formula  space group  case  theory  remark  substitution energy [eV]
MoMnNi₁₄  #123  Fe_Ni defect (site 1 of 5), 1 in 28  MACE-MPA-0 (machine-learned potential)  -  -0.43
Ba2Au  I41/amd  Pt substituting for Au, 1 in 8  HSE  -  -0.65
β-Ti₃Au  -  Mo_Ti defect, 1 in 24  PET-OMat-S (machine-learned potential)  -  0.40
cinnabar-type HgSe  P3221  Sn substituting for Hg, 1 in 12  vdW-DF-C09  doubtful: it includes the strain energy of another functional's geometry  -0.53
L10 VIr  #123  Al_Ir defect, 1 in 16  SevenNet-l3i5 (machine-learned potential)  -  0.51
La₆BiSe₅  #12  Te_Se defect (site 1 of 3), 1 in 15  HSE  doubtful: it includes the strain energy of another functional's geometry  0.95
Mg2ZnBN3  P63/mmc  Al substituting for Zn, 1 in 6  PET-OMat-S (machine-learned potential)  -  -1.71
alpha-TeVO4  P21/c  In substituting for V, 1 in 8  GGA-PBEsol  -  2.66